Computed values

[r2SCAN+rVV10] cubic CsSnBr3 (Pm-3m, cubic): mean atoms-in-molecules (AIM) charge on Cs = 0.89 e, mean atoms-in-molecules (AIM) charge on Sn = 1.18 e, mean atoms-in-molecules (AIM) charge on Br = -0.69 e